Simulation summary

formula	theory	remark	result
a single Al adatom on Ag(111)	r2SCAN+rVV10	-	nearest-neighbor Ag distance at the saddle point of the minimum-barrier hop 2.51 Å; Δz from the clean surface's topmost atom, at the saddle point of the hop with the lowest activation energy 1.90 Å; Bader partial charge at the lowest-barrier hop's transition state 0.76 e; magnitude of the adatom's Hirshfeld magnetic moment (spin only) at the easiest hop's transition state 0.00 μ_B
a single Mo adatom on one layer of pseudomorphic Ag on W(110)	r2SCAN+rVV10	the clean slab's structure differs between functionals; the added element's arrangement is assumed	nearest-neighbor Ag distance at the saddle point of the minimum-barrier hop 2.74 Å; Δz from the clean surface's topmost atom, at the saddle point of the hop with the lowest activation energy 2.25 Å; Bader partial charge at the lowest-barrier hop's transition state 0.37 e; magnitude of the adatom's Hirshfeld magnetic moment (spin only) at the easiest hop's transition state 4.53 μ_B
one Pt ad-atom on Pt(111) covered by 1.0 ML of pseudomorphic Ag	PBEsol	the added element's arrangement is assumed	nearest-neighbor Ag distance at the saddle point of the minimum-barrier hop 2.56 Å; Δz from the clean surface's topmost atom, at the saddle point of the hop with the lowest activation energy 1.98 Å; Bader partial charge at the lowest-barrier hop's transition state -0.32 e; magnitude of the adatom's Hirshfeld magnetic moment (spin only) at the easiest hop's transition state 0.00 μ_B
a single Mo adatom on one layer of pseudomorphic Ag on Ru(0001)	r2SCAN+rVV10	the added element's arrangement is assumed	minimum adatom–Ag distance in the ground-state adsorption geometry 2.82 Å; height above the topmost atom of the clean surface at the most stable adsorption site 2.31 Å; Bader charge at the preferred adsorption site 0.40 e; absolute Hirshfeld spin moment of the adatom at its most stable site 4.60 μ_B; energy in the hcp hollow less that in the fcc hollow 0.011 eV
isolated Cu adatom on 2 ML of pseudomorphic Ag on Mo(110)	r2SCAN+rVV10	the added element's arrangement is assumed	minimum adatom–Ag distance in the ground-state adsorption geometry 2.55 Å; height above the topmost atom of the clean surface at the most stable adsorption site 1.72 Å; Bader charge at the preferred adsorption site 0.05 e; absolute Hirshfeld spin moment of the adatom at its most stable site 0.00 μ_B